First-principles data

ordered In₀.₅Ga₀.₅F₂ (space group Pnma)
functional: r2SCANh
calculated Eg: 2.87 eV

LaBa₄AsS₄ (space group I4/m)
functional: r2SCAN+rVV10
shear modulus: 29 GPa
Young's modulus E: 72 GPa

Co2Pd2Pt (space group P4/mmm)
functional: r²SCAN
magnetic moment: 1.04 μB/atom

AgLiB₂S₄ (space group I4̄)
functional: r²SCAN
shear modulus: 38 GPa
Young's modulus E: 100 GPa